According to HSE06 (relaxed in HSE06), H_i in a-InGaZnO4 (quench rate 270 K/ps) (number of atoms: 168, sample index: 3) (remark: a learned potential made the glass; not checked against measurements; the RPA puts such levels lower in energy) has a (+1/-1) transition level below the conduction band minimum (most stable site for each charge state, hydride only for charge -1) of -0.99 eV and an energy of the conduction band minimum relative to the (+1/-1) transition level, between each charge state's most favourable site of -0.64 eV.

At the DD-PBE0 level, N on O's site in amorphous In2O3 (mean over sites) (remark: a learned potential made the glass; not checked against measurements, and a related check on crystals missed) shows a (+1/-1) CTL below the CBM of 0.56 eV and a (+1/-1) CTL above the VBM of 2.06 eV.

According to HISS, oxygen interstitial (O_i) in amorphous Ga-Zn oxide with Ga:Zn = 5:1 (at a site where it rests at charge 0 as a peroxide ion, with O bonded to Ga at 1.90 Å, and O bonded to Ga at 1.92 Å, Ga at 2.01 Å) (remark: a learned potential made the glass; not checked against measurements, and a related check on crystals missed; a single hole may be bound too weakly; one site in one model) has a (0/-1) CTL below the CBM of 1.47 eV, a (-1/-2) CTL below the CBM of 2.57 eV, a (0/-1) CTL above the VBM of 2.83 eV and a (-1/-2) CTL above the VBM of 1.73 eV.

At the HISS level, interstitial H in amorphous In-Zn oxide (In:Zn = 2:1) (mean over samples) (remark: a learned potential made the glass; not checked against measurements; some of its traps are shallow in r2SCAN, and may ionise in a larger cell) shows an energy of the conduction band minimum relative to the (+1/-1) transition level, between each charge state's most favourable site of -0.56 eV.